reduced-density amorphous InGaZnO$_{4}$ (ρ = 5.24 g cm⁻³), O atom (neighbours Ga at 1.80 Å (which has 4 O), Ga at 1.94 Å (5 O), Zn at 1.99 Å (3 O); 3.05 Å from the defect) at interstitial H (charge -1; as H on metal; nearest metals Zn at 1.7 Å, Zn at 1.8 Å, Zn at 3.5 Å, Ga at 3.6 Å and In at 3.7 Å); r²SCAN (remark: such values missed their lab check; a learned potential made the glass; usually not the lowest form at this charge; includes a lasting rearrangement of the glass; the sign means little, as η is near 1); ¹⁷O C_Q: 4.74 MHz; asymmetry parameter η of the electric field gradient tensor: 0.91